Calculated properties

At the HSE06//r2SCAN+rVV10 level, Si(100)-(2×1) passivated with one H per dimer atom, in which 5.1 H/nm² have been swapped for I (1.18 nm² surface cell) (remark: r2SCAN+rVV10 missed its lab check on level shifts) shows an energy of the highest occupied electronic state in the slab's upper half, with the vacuum level at zero of -5.96 eV and a conduction band minimum of the slab's upper half relative to vacuum of -4.20 eV.
At the r2SCAN+rVV10 level, pristine a-InGaZnO4 after adsorption of 12.0 H/nm² (1.16 nm² surface cell) (remark: a rebuilt layer, which a real surface needn't reach; one patch of a glass that a learned potential made) shows an energy of the highest occupied electronic state in the slab's upper half, with the vacuum level at zero of -5.37 eV and a conduction band minimum of the slab's upper half relative to vacuum of -3.49 eV.